Computed values

gallium mononitride, defect pair of an O-for-N substitution and a Ga vacancy (O_N–V_Ga), charge -1, spin 1/2, about C1 symmetry, nucleus: Ga with 4 N at 1.92 to 1.96 Å, 1.92 Å from the atom with the most spin / DD-PBE0 on HSE06 geometries / ⁶⁹Ga quadrupolar coupling constant CQ: 13.8 MHz / local spin population from Voronoi analysis: -0.005 electrons